Computed values

We ran r²SCAN on a Zn atom (neighbours O at 1.92, 1.97, 1.97 and 2.12 Å; nearest metal Ga at 2.84 Å; 5.42 Å from the defect) at an O vacancy holding two H (charge +1; as H2; the missing O was bonded to 1 In, 1 Ga and 1 Zn; nearest metals In at 2.1 Å, Zn at 2.4 Å, Zn at 2.9 Å, Ga at 3.0 Å and Ga at 3.2 Å) in a-InGaZnO₄ obtained at a quenching rate of 3 K ps⁻¹ (remark: not checked against measurements; a learned potential made the glass; it may ionize in a larger cell; the isotropic part lacks core polarization; this form is never the stable one in HSE06) and found that its isotropic ⁶⁷Zn hyperfine coupling is 12.1 MHz, its principal ⁶⁷Zn hyperfine value (smallest in size) is 11.6 MHz, its principal ⁶⁷Zn hyperfine value (middle in size) is 11.9 MHz and its principal ⁶⁷Zn hyperfine value (largest in size) is 12.8 MHz.